Simulation summary

* clean Ru(0001), reaction Hf(NMe2)4 → Hf(NMe2)3* + NMe2* (Hf(NMe2)4 = tetrakis(dimethylamido)hafnium) at a full inhibitor layer of diethyl disulfide (bound by Et2S2 → 2 C2H5S*; 2.5 per nm²), 1.57 nm² surface unit cell, gas-phase pressure of 10 Pa: transition-state theory on r2SCAN+rVV10 (remark: not checked against measurements; the inhibitors move aside, over an unknown barrier; the product can fall back, so it assumes a further step that takes 1 s; with estimated vibrations) lg(r$_{net}$ / s⁻¹) per site, competing pathways excluded, T = 150 °C -34.5, lg(r$_{net}$ / s⁻¹) per site, competing pathways excluded, T = 250 °C -31.7, lg(r$_{net}$ / s⁻¹) per site, competing pathways excluded, T = 350 °C -29.8
* a-MoO$_3$ with 4.1 OH/nm² (Mo native oxide model), tricarbonyl(trimethylenemethane)ruthenium adsorbed on a full inhibitor layer of bis(dimethylamino)dimethylsilane (bound by SiMe2(NMe2)2 + H* → SiC4H12N* + C2H7N; 2.0 per nm²), less one molecule per cell,, simulation cell cross-section 1.46 nm²: rev-vdW-DF2//r2SCAN+rVV10 (remark: not checked against measurements; one patch of a glass that a learned potential made; the reference layer relaxed to a lower form) molecular adsorption energy (negative if bound) -0.77 eV
* amorphous HfO2 with 6.7 OH per nm², reaction [C7H7N]H* + Hf(NMe2)4 → [C7H7N]Hf(NMe2)3* + HNMe2 (Hf(NMe2)4 = tetrakis(dimethylamido)hafnium) at a full inhibitor layer of p-toluidine (bound by toluidine + OH* → C7H8N* + H2O; 4.2 per nm²), less one molecule per cell,, 1.19 nm² cell, gas at 10 Pa: transition-state theory on ωB97M-V//r2SCAN+rVV10 (remark: not checked against measurements; an unconfirmed saddle; one patch of a glass that a learned potential made; other bonds change too; with estimated vibrations) lg(r$_{net}$ / s⁻¹) per site, competing pathways excluded, T = 150 °C -17.6, lg(r$_{net}$ / s⁻¹) per site, competing pathways excluded, T = 250 °C -15.4, lg(r$_{net}$ / s⁻¹) per site, competing pathways excluded, T = 350 °C -13.9
* bare TiN(100), reaction [C4H9S]* + Ru(acac)2(CO)2 → [C4H9S]Ru(acac)2(CO)* + CO (Ru(acac)2(CO)2 = bis(acetylacetonato)dicarbonylruthenium) at a full inhibitor layer of butanethiol (bound by BuSH → C4H9S* + ½ H2; 5.6 per nm²), less one molecule per cell,, 1.78 nm² cell, gas at 10 Pa: transition-state theory on rev-vdW-DF2//r2SCAN+rVV10 (remark: not checked against measurements; a higher saddle may lie on the way; a structure isn't fully relaxed; from a constrained structure, not a true saddle; the products lie above the transition state; the reference layer relaxed to a lower form; with estimated vibrations) log10 of the reaction probability per surface collision at 250 °C -39.3
* wurtzite CoO(0001) with 5.7 bridging OH per nm² (a model of native cobalt oxide), reaction MoO2Cl2 → MoO2Cl* + Cl* at a full inhibitor layer of acetylacetone (enol) (bound by Hacac + OH* → C5H7O2* + H2O; 2.8 per nm²), 1.40 nm² surface unit cell, gas-phase pressure of 10 Pa: transition-state theory on rev-vdW-DF2//r2SCAN+rVV10 (remark: not checked against measurements; a lower path may exist; from a constrained structure, not a true saddle; its electronic state is in doubt; the top may be a constrained point on the way into the layer; this method nearly closes the oxide's gap; with estimated vibrations) log10[k(400 °C)/s⁻¹] for the adsorbed precursor state reacting 0.0
* Si(100)-(2×1), with one H on each dimer atom, carrying the product of Si-H* + Ru(cymene)(chd) → Si-Ru(cymene)(chd·H)*, reaction Ru(cymene)(chd·H)* + H2 → RuH(cymene)* + chd·H2, simulation cell cross-section 1.18 nm²: r2SCAN+rVV10 (remark: not checked against measurements; the precursor's own reaction is doubtful) overall energy change of reaction from isolated reactants to isolated products -0.51 eV
* bare Cu(111), reaction [C5H4N]* + Ru(PhEt)(Et-chd) → [C5H4N]Ru(PhEt)* + Et-chd (Ru(PhEt)(Et-chd) = (1-ethyl-1,4-cyclohexadiene)(ethylbenzene)ruthenium) at a full inhibitor layer of pyridine (bound by pyridine → C5H4N* + ½ H2; 4.7 per nm²), 1.48 nm² cell: rev-vdW-DF2//r2SCAN+rVV10 (remark: not checked against measurements; a surface atom is drawn up, over an unknown barrier; from a constrained structure, not a true saddle) E$_{TS}$ relative to the separated reactants 2.98 eV, reaction barrier from the adsorbed state 3.58 eV
* clean Rh(111), reaction [C4H9S]* + Ru(EtCp)2 → EtCp* + [C4H9S]Ru(EtCp) (Ru(EtCp)2 = bis(ethylcyclopentadienyl)ruthenium) at a full inhibitor layer of butanethiol (bound by BuSH → C4H9S* + ½ H2; 7.0 per nm²), 0.99 nm² surface unit cell, gas-phase pressure of 10 Pa: transition-state theory on optB88-vdW//r2SCAN+rVV10 (remark: not checked against measurements; a structure isn't fully relaxed; a surface atom is drawn up, over an unknown barrier; an inhibitor lifts off the surface, over an unknown barrier; from a constrained structure, not a true saddle; its electronic state is in doubt; r2SCAN+rVV10's magnetism here may be an artefact; with estimated vibrations) log10[k(250 °C)/s⁻¹] for the adsorbed precursor state reacting -31.4
* bare W(110), reaction HfCp(NMe2)3 → C11H22HfN3* + H* (by C-H scission; HfCp(NMe2)3 = (cyclopentadienyl)tris(dimethylamido)hafnium) at a full inhibitor layer of butanethiol (bound by BuSH → C4H9S* + ½ H2; 6.1 per nm²), less one molecule per cell,, 1.48 nm² cell, gas at 10 Pa: transition-state theory on rev-vdW-DF2//r2SCAN+rVV10 (remark: not checked against measurements; from a constrained structure, not a true saddle; the final products' energy is unknown; the reference layer relaxed to a lower form; with estimated vibrations) lg(r$_{net}$ / s⁻¹) per site, competing pathways excluded, T = 150 °C -63.8, lg(r$_{net}$ / s⁻¹) per site, competing pathways excluded, T = 250 °C -53.0, lg(r$_{net}$ / s⁻¹) per site, competing pathways excluded, T = 350 °C -45.6
* amorphous Ta2O5 with 4.7 OH per nm², carrying the product of O-H* + RuCpEt(CO)2 → O-Ru(C5H5)(CO)2* + C2H6, reaction Ru(C5H5)(CO)2* + H2 → RuH(C5H5)(CO)2* + H* (with that H on an atom that held the fragment, and then RuC7H6O2 leaves to the gas), 1.27 nm² cell: HSE06-D3(BJ)//r2SCAN+rVV10 (remark: not checked against measurements; one patch of a glass that a learned potential made; the slab has a lower form) reaction barrier from the adsorbed state 1.30 eV, E$_{TS}$ relative to the separated reactants 1.20 eV, energy of the adsorbed products relative to the separated reactants -0.68 eV, overall energy change of reaction from isolated reactants to isolated products 0.52 eV, desorption energy of the gaseous by-product 1.20 eV
* amorphous SiO2 with 4.1 OH per nm², SiH2I2 adsorbed on a full inhibitor layer of (dimethylamino)trimethylsilane (bound by SiMe3(NMe2) + H* → SiC3H9* + C2H7N; 2.8 per nm²), less one molecule per cell,, 1.45 nm² cell: transition-state theory on HSE06-D3(BJ)//r2SCAN+rVV10 (remark: not checked against measurements; one patch of a glass that a learned potential made; the slab has a lower form; with estimated vibrations) log10(k$_{des}$/s⁻¹) for molecular desorption at 250 °C 11.5, log10(k$_{des}$/s⁻¹) for molecular desorption at 400 °C 12.7
* a-Si$_3$N$_4$ surface bearing 4.3 NH$_2$ groups and 4.3 NH groups per nm², reaction C4H7O2* + H2O → nPrCOOH + OH* at a full inhibitor layer of butanoic acid (bound by nPrCOOH + NH2* → C4H7O2* + NH3; 4.3 per nm²), simulation cell cross-section 1.16 nm²: HSE06-D3(BJ)//r2SCAN+rVV10 (remark: r2SCAN+rVV10 missed its lab check on layers' densities and losses; a higher saddle may lie on the way; a lower path may exist; an unconfirmed saddle; its edge-sharing tetrahedra may be unusually reactive; one patch of a glass that a learned potential made; the slab has a lower form) reaction barrier from the adsorbed state 0.95 eV, E$_{TS}$ relative to the separated reactants 0.30 eV
* bare Mo(110), H2 adsorbed on a full inhibitor layer of C6H6 (bound by C6H6 → C6H5* + ½ H2; 2.6 per nm²), 1.54 nm² cell: r2SCAN+rVV10 change in the cell's dipole moment on adsorption (positive if its positive end points outward) 0.00 e Å, work function change upon adsorption 0.00 eV, zero-point energy correction to the adsorption energy 0.06 eV, entropy of adsorption in the harmonic approximation at 250 °C and 1 bar -80 J/(mol K)
* Cu2O(100) with 5.6 bridging OH per nm² (a model of copper's native oxide), carrying the product of Ru(C6H6)(chd) → C12H13Ru* + H* (by C-H scission, and then H2O leaves to the gas, taking the surface's OH with it), H2 adsorbed, 1.43 nm² cell: HSE06-D3(BJ)//r2SCAN+rVV10 (remark: not checked against measurements; the precursor's own reaction is doubtful) molecular adsorption energy (negative if bound) -0.12 eV
* non-crystalline RuO$_2$ skin on Ru(0001) carrying 3.8 OH groups per nm² (native oxide of ruthenium, modelled), reaction C4H9S* + H2 → BuSH + H* at a full inhibitor layer of butanethiol (bound by BuSH + OH* → C4H9S* + H2O; 3.8 per nm²), simulation cell cross-section 1.57 nm²: r2SCAN+rVV10 (remark: this method missed its lab check on layers' densities and losses; a structure isn't fully relaxed; its electronic state is in doubt; one patch of a glass that a learned potential made) reaction barrier from the adsorbed state 1.27 eV, E$_{TS}$ relative to the separated reactants 0.85 eV
* pristine cubic TaN(100), distorted, HfCl4 adsorbed on a full inhibitor layer of pyridine (bound by pyridine → C5H4N* + ½ H2; 5.2 per nm²), less one molecule per cell,, 1.54 nm² surface unit cell, gas-phase pressure of 10 Pa: transition-state theory on r2SCAN+rVV10 (remark: not checked against measurements; the ideal slab's distortion is peculiar to this cell; with estimated vibrations) log10 of the fractional coverage of physisorbed or chemisorbed intact molecules in equilibrium with the gas at 250 °C, not counting reactions 0.0
* hydroxylated wz-ZnO(0001) slab with a bridging OH surface density of 5.6 nm⁻², reaction HfCl4 → HfCl3* + Cl* at a full inhibitor layer of (dimethylamino)trimethylsilane (bound by SiMe3(NMe2) + H* → SiC3H9* + C2H7N; 2.8 per nm²), simulation cell cross-section 1.44 nm²: HSE06-D3(BJ)//r2SCAN+rVV10 (remark: not checked against measurements; a product has no bond to the surface, and might desorb; a surface atom is drawn up, over an unknown barrier; the polar slab has an unscreened field) energy of the adsorbed products relative to the separated reactants -0.85 eV
* clean Co(0001), reaction CoCp(CO)2 → Co(CO)2* + C5H5* (CoCp(CO)2 = dicarbonyl(cyclopentadienyl)cobalt) at a full inhibitor layer of acetylacetone (enol) (bound by Hacac → C5H7O2* + ½ H2; 2.7 per nm²), 1.47 nm² surface unit cell, gas-phase pressure of 10 Pa: transition-state theory on optB88-vdW//r2SCAN+rVV10 (remark: not checked against measurements; a higher saddle may lie on the way; an unconfirmed saddle; the inhibitors move aside, over an unknown barrier; with estimated vibrations) log10[k(250 °C)/s⁻¹] for the adsorbed precursor state reacting -11.6
* clean Pt(111), reaction MoO2Cl2 → MoO2Cl* + Cl* at a full inhibitor layer of pyridine (bound by pyridine → C5H4N* + ½ H2; 4.2 per nm²), simulation cell cross-section 1.67 nm²: rev-vdW-DF2//r2SCAN+rVV10 (remark: not checked against measurements; the inhibitors move aside, over an unknown barrier) energy of the adsorbed products relative to the separated reactants -0.38 eV